Simulation summary

rev-vdW-DF2 on r2SCAN+rVV10 geometries gives single Cs atom on freestanding 1H-MoS$_{2}$ monolayer with one S vacancy in the top S layer (remark: the same calculation in r2SCAN+rVV10 missed its lab check) an E$_{ads}$ at the most favorable site, referenced to the isolated atom, positive for binding of 2.88 eV, a relative energy of the permeation transition state (reference: isolated atom) of 8.65 eV, a ΔE$_{min}$ (ref. adatom on pristine sheet) of -1.04 eV and an E$_{TS}$ for penetration vs. adatom on the pristine sheet of 10.49 eV.

DD-RSH-CAM gives a substitutional Bi impurity at the Ga site (BiGa) in CuAu-ordered GaAlAs$_{2}$ (chemically ordered alloy) a shortest Bi–As bond length, q = +2 of 2.66 angstrom, a Δr(Bi) from the lattice site, q = +2 of 0.02 angstrom, a shortest Bi–As bond length, q = +1 of 2.72 angstrom, a Δr(Bi) from the lattice site, q = +1 of 0.02 angstrom, a shortest Bi–As bond length, q = 0 of 2.75 angstrom and a Δr(Bi) from the lattice site, q = 0 of 0.09 angstrom.

ωB97X-D3(BJ) predicts that gaseous GaCl3(SMe2)⁺ (doublet, in loosely held pieces, cation of: trichloro(dimethyl sulfide)gallium) has a shortest Ga–Cl distance of 2.074 angstrom and an interatomic distance d(Ga-S) of 3.880 angstrom.

harmonic transition-state theory on rev-vdW-DF2 gives the reaction Ru(CH$_{2}$CHCHCH$_{2}$)* + O* → Ru* + CH$_{2}$CHCHCH$_{2}$O* on Ru(10-11) (remark: this method missed its lab check on barriers; only an estimate, as no saddle converged) a log10(k$_{f}$/s⁻¹) at 200 °C, per site at unit coverages of -6.7, a log10(k$_{f}$/s⁻¹) at 300 °C, per site at unit coverages of -3.3, a log10(k$_{f}$/s⁻¹) at 400 °C, per site at unit coverages of -0.9 and a 300 °C reverse rate constant per site at unit coverages, log10(k/s⁻¹) of 3.5.

LAK on r2SCAN geometries gives an O atom (bonded to 3 In and 1 Ga; 3.62 Å from the defect) at an O vacancy holding two H (charge +2; as one H on metal and a hydroxyl; the missing O was bonded to 2 In and 1 Ga; nearest metals Ga at 1.9 Å, In at 2.3 Å, In at 2.3 Å, Ga at 3.6 Å and In at 3.7 Å) in amorphous In-Ga oxide (In:Ga = 1:1) (remark: such values missed their lab check; a learned potential made the glass) a ¹⁷O C_Q of 2.11 MHz.

transition-state theory on r2SCAN+rVV10 predicts that (cyclopentadienyl)tris(dimethylamido)hafnium adsorbed on a full inhibitor layer of N,N-dimethylaniline (bound by PhNMe2 → C8H10N* + ½ H2; 2.0 per nm²) on bare W(110) (1.48 nm² cell) (remark: not checked against measurements; with estimated vibrations) has an Arrhenius activation energy E$_{a}$,des for desorption of the intact molecule, T = 250 °C of 0.82 eV, a log10 A (s⁻¹), molecular desorption, 250 °C of 19.1, a 150 °C rate constant for desorption as the intact molecule, as log10(k/s⁻¹) of 9.3, a 250 °C rate constant for desorption as the intact molecule, as log10(k/s⁻¹) of 11.2 and a 350 °C rate constant for desorption as the intact molecule, as log10(k/s⁻¹) of 12.4.

r2SCAN+rVV10 gives wurtzite AlN with Be on 8.33% of the cation sites and Sn on 8.33% of the cation sites (stress-free, one quasi-random Al40Be4Sn4N48 cell) (remark: this method missed its lab check) an ε$_{∞}$,⊥ of 4.47 and an electronic contribution-only relative permittivity ε$_{∞}$,33, 3 ∥ c of 4.73.

transition-state theory on r2SCAN+rVV10 predicts that the reaction [CH2S]H* + RuO4 → [CH2S]ORuO2(OH)* at a full inhibitor layer of methanethiol (bound by MeSH → CH3S* + ½ H2; 6.1 per nm²) on bare (111) face of copper (at a gas pressure of 10 Pa, in a 1.48 nm² simulation cell) (remark: not checked against measurements; the adsorbed precursor is ionized, so this holds only at about one per cell; with estimated vibrations) has a log10 of the prefactor of the reaction from the adsorbed state in s⁻¹ at 250 °C of 11.6 and a log10 k$_{fwd}$ (k$_{fwd}$ in s⁻¹, adsorbed reactant) at 250 °C of 2.6.

r2SCAN+rVV10 predicts that three-coordinated Si defect (2 × Si, 1 × O neighbors) near the interface of Si(001) with HfSiO$_{4}$ (0.6 Å into the Si from interface 2, the lower (001) face of Si against HfSiO4, total charge 0, reaction: Si• + H2O → Si-OH + H) (remark: one path at one site in one model; the bonds that change differ from those named; the released atom ends up bonded, not free; the products have a lower arrangement; not checked against measurements) has a reverse barrier of 0.70 eV.

RPBE ΔSCF on r2SCAN+rVV10 geometries gives an N atom (bonded to N) of intact adsorbed N2 on bare NiSi(010), in the setting Pnma, whose b is the shortest axis (coverage 0.89 per nm²) (remark: not checked against measurements; the thin slab distorts; the surface is metastable, as it has a lower form) a N 1s binding energy shift relative to N bonded to N in gas-phase N$_{2}$, after adding the work function of the adsorbate-free surface of -5.74 eV.

DFT-r2SCAN predicts that an O atom (neighbours Ga at 1.85 Å (which has 4 O), In at 2.14 Å (5 O), In at 2.16 Å (4 O), In at 2.62 Å (6 O); 2.67 Å from the defect) at interstitial H (charge -1; as H on metal; nearest metals In at 1.9 Å, In at 1.9 Å, In at 2.9 Å, Zn at 3.3 Å and Ga at 3.4 Å) in a-InGaZnO (In:Ga:Zn = 2:1:1) (remark: such values missed their lab check; a learned potential made the glass; usually not the lowest form at this charge) has a ¹⁷O C_Q of 3.99 MHz and a η$_{Q}$ of 0.49.

HSE06+rVV10 on r2SCAN+rVV10 geometries gives lone aluminum atom on a free-standing one-layer 1H-MoS$_{2}$ membrane with one vacant S column (two S atoms missing) (remark: not checked against measurements; assumes that the spin changes freely) a cross-layer diffusion barrier starting at the landing site of 2.36 eV.

HSE06 on r2SCAN geometries gives a Zn atom (bonded to 4 O; to 5 O without the defect; 3.66 Å from the defect) at an O vacancy (charge 0; the missing O was bonded to 1 In, 1 Ga and 1 Zn; nearest metals Ga at 1.5 Å, In at 1.9 Å, Zn at 3.0 Å, Zn at 3.4 Å and Zn at 3.7 Å) in amorphous InGaZnO4 of low density (5.24 g/cm³) (remark: such values missed their lab check; a learned potential made the glass) a ⁶⁷Zn quadrupole coupling constant (C_Q) of -21.5 MHz.

r2SCAN with HSE06 band edges + a hydrogenic model with r2SCAN's band mass predicts that a substitutional Ga impurity at the Si site (GaSi) in zinc-blende GeSi (remark: this method missed its lab check) has a (0/-) defect level above the top of the valence band of 0.03 eV and a (0/-) defect level below the bottom of the conduction band of 1.06 eV.

rev-vdW-DF2//r2SCAN+rVV10 predicts that the reaction ZrBr* + F* + SiBr4(g) → ZrBr2* + SiFBr3(g) at a top Zr atom (originally bonded to already come out onto the surface, 6.4 Å from its site, and has 6 F) on fluorine-terminated m-ZrO$_{2}$(-111) with a F surface density of 18.0 nm⁻² (1.33 nm² cell of a rebuilt version of the surface) (remark: not checked against measurements; a state may be metastable; the surface has many rebuilt forms, and lower ones may exist; the surface is metastable, as it has a lower form) has an energy change on ligand uptake of -0.21 eV.

ωB97M-V//ωB97X-D3(BJ) predicts that the gas-phase dissociation Si(OMe)3(OAc)⁺ → Si(OMe)2(OAc) + OCH3⁺ (rearranged) (remark: not checked against measurements) has a ΔE of dissociation at 0 K of 2.80 eV.